Simulation summary

HSE predicts that ordered LiCu3Zr0.5Ti0.5Te4 [F-43m] has a median of the energy distribution of optical transitions of 4.819 eV.
rVV10 gives a nanosheet of Hf3S3Se2Te [R3] (number of layers: 1) an ionisation energy of 5.53 eV.